r2SCAN+rVV10 gives orthorhombic caesium calcium iodide (Pnma, orthorhombic) a ρ of 4.26 g/cm^3, an energy relative to the most stable decomposition products of -24 meV/atom and an E$_{coh}$ of 3.31 eV/atom. When it is measured, the density is 4.1 g/cm³ (single crystal).